hexagonal Sc2SbBi [No. 194], cadmium replacing scandium, 1 of 16 replaced
functional: HSE03
density of electronic states g(E) within roughly 0.4 eV on either side of the Fermi level: 0.171 states/eV per atom

trigonal ordered WSe1.5Te0.5 [No. 156]
functional: GW (G0W0@r2SCAN)
calculated largest Eg near the Fermi energy: 1.010 eV
calculated E_LUMO − E_HOMO: 1.010 eV

monoclinic Sc4NS [No. 12], phosphorus replacing sulfur, 1 of 6 replaced
functional: DFT-r2SCAN
density of electronic states g(E) within roughly 0.4 eV on either side of the Fermi level: 0.620 states/eV per atom

trigonal Ni2AgAl3(11-20) [No. 156], 6.9 Å thin film
functional: DFT-PBEsol
remark: doubtful
density of electronic states g(E) within roughly 0.2 eV on either side of the Fermi level: 0.522 states/eV per atom

trigonal LaYSn2Sb2O12 [No. 157]
functional: DFT-r2SCAN
volume: 13.9 Å^3/atom

rhombohedral FeCuO3(0001) [No. 148], 4.5 Å thin film
functional: DFT-r2SCAN
remark: not the ground state; doubtful
electron work function: 5.17 eV

tetragonal CrAl2(001) [No. 141], 17.3 Å thin film
functional: DFT-r2SCAN
electron work function: 4.57 eV

orthorhombic Hf5IrNi2 [No. 69]
functional: vdW-DF3-opt1
density of electronic states g(E) within roughly 0.4 eV on either side of the Fermi level: 1.007 states/eV per atom

tetragonal CoNi2Zn(100) [No. 139], 3.5 Å thin film
functional: PBEsol+SOC
calculated bandgap: 0.00 eV

ordered MoS0.5Se0.5Te, neutral tellurium vacancy (site 2 of 2) in a sheet, relative to the pure elements, supercell of 36 atoms
functional: r2SCAN+D3(BJ)
ΔEf: 2.30 eV

FeIrCo4 [Pmmm], (110) surface, 4.1 Å film
functional: DFT-PBEsol
remark: not the ground state
⟨dNN⟩: 2.410 Å
distance between the top and bottom atomic planes of the slab: 2.038 Å
shortest interatomic distance d_min: 2.391 Å

rhombohedral TaNb5Al7 [No. 160]
functional: DFT-r2SCAN
calculated bandgap: 0.00 eV

tetragonal CoPtNi2(110) [No. 99], 7.4 Å thin film
functional: optB88-vdW
density of electronic states g(E) within roughly 0.2 eV on either side of the Fermi level: 1.425 states/eV per atom
spin polarisation in the vicinity of the Fermi level: -63.57 %
maximum local spin moment: 1.897 μB

tetragonal MgLa2InN [No. 123], lead replacing magnesium, 1 of 6 replaced
functional: DFT-HSE06
density of electronic states g(E) within roughly 0.4 eV on either side of the Fermi level: 0.257 states/eV per atom

monoclinic ZrSnPtSeS5 [No. 8]
functional: DFT-HSE06
calculated bandgap: 1.82 eV

orthorhombic Ti3MoRh(001) [No. 63], 6.6 Å thin film
functional: DFT-PBEsol
density of electronic states g(E) within roughly 0.2 eV on either side of the Fermi level: 0.892 states/eV per atom

orthorhombic RhAl3 [No. 63]
functional: PBEsol+DMFT
calculated bandgap: 0.00 eV

tetragonal RuCo2AlC [No. 123], neutral carbon vacancy, relative to the pure elements, supercell of 30 atoms
functional: DFT-r2SCAN
remark: doubtful
ΔEf: 0.08 eV

L21 TmPd2Sn(110), 4.7 Å thin film
functional: DFT-PBEsol
spin polarisation in the vicinity of the Fermi level: -78.28 %
maximum local spin moment: 1.286 μB

tetragonal LaY2In9 [No. 123], zirconium replacing yttrium, 1 of 4 replaced
functional: HSE12
density of electronic states g(E) within roughly 0.4 eV on either side of the Fermi level: 0.346 states/eV per atom

monoclinic PbBiO2F [No. 11], neutral fluorine vacancy, 30 atoms/cell
functional: DFT-r2SCAN
remark: doubtful: the moment doesn't fit the electron count, so bands are partly filled on this k-mesh
total spin magnetic moment of the cell: 0.667 μB
maximum local spin moment: 0.050 μB

hexagonal Sc2AsTe [No. 194], neutral scandium vacancy, 32 atoms/cell
functional: DFT-r2SCAN
mean outward relaxation of the nearest neighbours around the defect: -0.005 Å
largest displacement of a host atom: 0.073 Å

tetragonal EuPdGe3(100) [No. 107], 4.4 Å thin film
functional: DFT-PBEsol
specific surface energy: 0.93 J m-2

tetragonal Ti2NbIn(110) [No. 123], 4.7 Å thin film
functional: DFT-r2SCAN
⟨dNN⟩: 2.698 Å
distance between the top and bottom atomic planes of the slab: 2.730 Å
shortest interatomic distance d_min: 2.607 Å

cubic ordered W0.375Mo0.625 [No. 229], neutral molybdenum vacancy (next to 2 Mo and 6 W), supercell of 32 atoms, under tungsten-rich conditions
functional: DFT-r2SCAN
ΔEf: 3.47 eV

orthorhombic Ba3Au3Ag2(010) [No. 63], 11.6 Å thin film
functional: DFT-PBEsol
electron work function: 2.17 eV

tetragonal V4PdS8 [No. 119], neutral interstitial oxygen atom, relative to the pure elements, supercell of 26 atoms
functional: DFT-HSE06
remark: doubtful: it includes the strain energy of another functional's geometry
ΔEf: -5.01 eV

tetragonal Sc2NiGa [No. 123], neutral gallium vacancy, 32 atoms/cell
functional: DFT-r2SCAN
mean outward relaxation of the nearest neighbours around the defect: -0.025 Å
largest displacement of a host atom: 0.094 Å

monoclinic Ba3Ag4Sn2 [No. 12]
functional: HISS
calculated bandgap: 0.00 eV

monoclinic SnPt2STe4Se [No. 8]
functional: MS1
density of electronic states g(E) within roughly 0.4 eV on either side of the Fermi level: 0.223 states/eV per atom

monoclinic Bi2S3O12 [No. 15], titanium replacing bismuth, 1 of 4 replaced
functional: DFT-r2SCAN
calculated largest Eg near the Fermi energy: 2.327 eV
calculated E_LUMO − E_HOMO: 0.935 eV

monoclinic CrAs2 [No. 12]
functional: DFT-HSE06
density of electronic states g(E) within roughly 0.2 eV on either side of the Fermi level: 0.144 states/eV per atom